Q: What does HSE06-D3(BJ)//r²SCAN+rVV10 give for a neutral In atom on Si's site in clean Si(001)-(2×1) with its surface layer replaced by Ge (slab model with a 2.36 nm² lateral cell) (remark: r2SCAN+rVV10 missed its lab check; includes a rearrangement of the surface; may include the trapping of the dopant's carrier)?
A: The segregation energy from the ninth atomic layer to the fourth atomic layer (under a dimer row) (negative if favourable) is -0.42 eV.

Q: What does r²SCAN+rVV10 give for a neutral In atom on Si's site in clean Si(001)-2×1 (2.36 nm² cell) (remark: this method missed its lab check; includes a rearrangement of the surface; may include the trapping of the dopant's carrier)?
A: The segregation energy from the ninth atomic layer to the fourth atomic layer (under a dimer row) (negative if favourable) is -0.94 eV.

Q: What does HSE06-D3(BJ)//r²SCAN+rVV10 give for a neutral As atom on Si's site in clean Si(001)-2×1, with its top two layers of Ge (2.36 nm² cell) (remark: r2SCAN+rVV10 missed its lab check; its electronic state is in doubt; the reference has a trapped carrier, so it depends on that one's depth)?
A: The segregation energy from the ninth atomic layer to the fourth atomic layer (under a dimer row) (negative if favourable) is -0.31 eV.

Q: What does HSE06-D3(BJ)//r²SCAN+rVV10 give for a neutral Te atom on Si's site in H-passivated Si(001)-(2×1) (slab model with a 2.36 nm² lateral cell) (remark: r2SCAN+rVV10 missed its lab check; its electronic state is in doubt)?
A: The segregation energy from the ninth atomic layer to the fourth atomic layer (under a dimer row) (negative if favourable) is 0.18 eV and the segregation energy from the ninth atomic layer to the top atomic layer, with that site's H gone to the gas as ½ H2 (negative if favourable) is -1.52 eV.